At the DD-PBE0 on HSE06 geometries level, Ga on a lattice site adjacent to Sn on a lattice site (Ga_{Si}–Sn_{Si}) in Si (charge 0, spin 1/2, about C3v symmetry, nucleus: Si with 4 Si at 2.35 to 2.36 Å, 5.97 Å from the atom with the most spin, mean of 3 alike) (remark: probably depends on the cell's size) shows a net unpaired spin inside the atomic Voronoi polyhedron of 0.027 electrons.